crystal; symmetry; method; result
monoclinic O3Rb3Tl; C2/m, no. 12; r²SCAN shifted to the HSE06 gap; "onset of direct absorption at 1 per μm 2.78 eV; calculated onset above band gap 0.04 eV; onset of direct absorption at 10 per μm 3.26 eV; direct absorption at 589 nm 0.00 per μm; efficiency of an ideal solar cell 0.5 μm thick by direct absorption 7.3 %"
CrNp2Cl8; C2/m; r²SCAN+U+rVV10; "sizes of spin moments (with spin-orbit coupling, Cr) 3.45 μB; sizes of spin moments (with spin-orbit coupling, Np) 3.53 μB; net spin moment (with spin-orbit coupling) 3.76 μB per formula unit"